We ran B3LYP-D4/C-PCM with no outer waters on [Bi(C2H8N2)(H2O)5]3+ (solvent: water) (distorted pentagonal bipyramidal, singlet, ligand bound by 2 amine N; ligand, in any protonation state: ethylenediamine) and found that its shortest bond length from Bi to the ligand's amine N is 2.394 Å, its longest bond length from Bi to the ligand's amine N is 2.417 Å, its shortest bond length from Bi to water is 2.473 Å and its longest bond length from Bi to water is 2.670 Å.